Calculated properties

## Li<sub>2</sub>O (lithium oxide) (space group P4<sub>2</sub>/mnm), (100) facet, slab thickness = 10.7 Å
rigid-ion Morse (force field) results
γ<sub>surf</sub>: 0.75 J m⁻²

## CuPSe (space group Pnma), (001) facet, slab thickness = 5.4 Å
HISS results
remark: doubtful: it includes the strain energy of another functional's geometry
γ<sub>surf</sub>: 1.07 J m⁻²